DFT results

BiTaO4 (I41/amd), (110) surface, 10.5 Å film / PBEsol / surface energy σ: 0.61 J m-2
(010)-oriented orthorhombic PdPtSi₂ surface (Pmn2₁, No. 31), 5.6 Å thick layer / PBE / surface energy σ: 1.56 J m-2